compound; system; method; remark; result
diamond-cubic Ge; vacancy neighboring a fluorine interstitial (V_Ge–Fᵢ), at the measured lattice, charge 0, spin 1/2, about Cs symmetry, nucleus: F with 1 Ge at 1.81 Å, part of the defect, 2.8 Å from the atom with the most spin; HSE06 hybrid DFT; sensitive to the k-mesh; "net spin on the atom (in its Voronoi cell) 0.041 electrons; net s spin on the atom (in its PAW sphere) 0.001 electrons; net p spin on the atom (in its PAW sphere) 0.015 electrons"
amorphous Ga2O3; "O atom (bonded to 2 Ga; 2.90 Å from the defect) at an O vacancy with one H 2.3 Å away (charge -1; as H on metal; the missing O was bonded to 3 Ga; the metals nearest to the vacant site are Ga at 1.0 Å, Ga at 1.7 Å, Ga at 3.0 Å, Ga at 3.5 Å and Ga at 3.6 Å)"; LAK on r²SCAN geometries; "such values missed their lab check; a learned potential made the glass; metals trap two of the electrons; includes a lasting rearrangement of the glass"; quadrupole coupling C_Q of ¹⁷O -4.67 MHz